{"formula": "Cu2O(100) with 5.6 bridging OH/nm² (model of native copper oxide)", "case": "full inhibitor layer of 3-hexyne (bound by hexyne + H* → C6H11*), surface cell area 1.43 nm², 2.8 molecules nm⁻²", "xc": "HSE06-D3(BJ)//r2SCAN+rVV10", "remark": "r2SCAN+rVV10 missed its lab check on layers' densities and losses; this layer may not form", "average reaction energy per molecule [eV]": -1.80, "ΔE for re-adding the most weakly bound molecule to the layer [eV]": -1.90}